Simulation summary

At the r2SCAN level, MnFeS2 in P-4m2 shows a net spin moment of 0.2 μB per atom. At the r²SCAN+rVV10 level, (PH4)(PF3)2(PO2F2) in C2 shows a net spin moment of 0.0 μB per atom. According to r2SCAN, Na2Au2Sn in Fdd2 has a net spin moment of 0.0 μB per atom. At the HSE06 level, CsAlH2 in Cmcm shows a net spin moment of 0.0 μB per atom.